Calculated properties

formula  symmetry  theory  result
Ag<sub>3</sub>LiF<sub>4</sub>  Pmn2<sub>1</sub>  r2SCAN  convex hull distance ΔE<sub>hull</sub> 73 meV/atom; cohesion energy 3.30 eV atom⁻¹; D<sub>calc</sub> 5.65 g/cc
Rh<sub>2</sub>Sr<sub>5</sub>  C2/c  r2SCAN  EFG V<sub>zz</sub> (Rh) 1.69 ×10²¹ V/m²; (V<sub>xx</sub> − V<sub>yy</sub>)/V<sub>zz</sub> at the Rh site 0.98